Calculated properties

Experimentally, ScRe2 (P63/mmc) has a band gap of 0 eV (MgZn2 type, a metal, no gap). With mBEEF, we obtain for ScRe2 (P6_3/mmc) a theoretical band gap of 0.00 eV. With PBEsol, we obtain for the (110) surface of TaFe (Pm-3m) (6.4 Å film) a theoretical band gap of 0.00 eV. With HSE06, we obtain for YRhGe (Pnma) a theoretical band gap of 0.00 eV. With LDA, we obtain for KGeTe3(001) (P-1) (slab thickness = 6.5 Å) a theoretical band gap of 0.28 eV.